Computed values

formula	space group	theory	remark	total energy with respect to the P21/m structure [meV per atom]
2H-molybdenum ditelluride	-	WC	doubtful: it includes the strain energy of another functional's geometry	-2.71
Zr2N2O	C2/m	r²SCAN	-	-45.82
orthorhombic NbW	Cmmm	PET-OMAD-S (machine-learned potential)	-	2.73